Computed values

Calculations on P63/mmc BN(0001) on P63/m Sr3GaN3(0001) with r²SCAN+rVV10 yield an interfacial work of separation of 0.37 J m⁻², a minimum atom–atom distance between film and substrate of 3.29 angstrom and an interface dipole potential step ΔV of -0.41 eV.
With r²SCAN+rVV10, we obtain for the Ta-terminated Ta2N(10−11)/Sr(111) interface an interfacial work of separation of 2.34 J m⁻², a Wad (capped at 2γ_metal) of 0.86 J m⁻², a contact angle θ of 0 ° and a separation between the metal and substrate slabs of 2.00 angstrom.
With r²SCAN+rVV10, we obtain for an orthorhombic NiGe(011)/tetragonal Li2CN2(101) stack (remark: this method failed a lab check: work of separation) an interfacial work of separation of 0.52 J m⁻².
With r²SCAN+rVV10, we obtain for a cubic Bi4Si3O12(110)/cubic LaAlO3(110) stack an interfacial work of separation of 1.44 J m⁻², a minimum atom–atom distance between film and substrate of 1.85 angstrom and an interface dipole potential step ΔV of -0.21 eV.